DFT results

| Compound | Symmetry | Case | Functional | Remark | ΔE relative to the Cm ordered structure (50% unlike pairs) [meV atom⁻¹] |
|---|---|---|---|---|---|
| Ag2CdGeSeTe3 | Aem2 | Cm ordering, 42% unlike pairs | OFR2 | doubtful: it includes the strain energy of another functional's geometry | 0.939 |
| Ag2CdSiSeTe3 | Cm | P1 ordering, 50% unlike pairs | PET-OMAD-S (machine-learned potential) | doubtful: a label or description may not fit the structure that was computed | -0.008 |
| Li2PbGeS3Se | Cc | - | WC | doubtful: it includes the strain energy of another functional's geometry | 2.712 |
| Ti4CoNi3 | Cm | Cm order with 25% unlike pairs | PET-OMat-S (machine-learned potential) | - | -7.417 |
| Li3AsSSe3 | Cm | - | MACE-MPA-0 (machine-learned potential) | doubtful: a label or description may not fit the structure that was computed | 0.000 |
| ordered SnS0.5Se1.5 | C2/m | C2/m ordering, 39% unlike pairs | SevenNet-l3i5+D3(BJ) (machine-learned potential) | - | -2.089 |
| ordered SnSe0.25S0.75 | Pm | - | r2SCAN+rVV10 | - | 0.209 |